{"formula": "GaAlSb2", "sg": "R3m", "case": "(11-20) surface, 8.7 Å film", "xc": "LDA", "ionization potential [eV]": 4.85}
{"formula": "WSeTe", "sg": "Pm, no. 6", "case": "nanosheet, 1L", "xc": "PBEsol", "ionization potential [eV]": 4.91}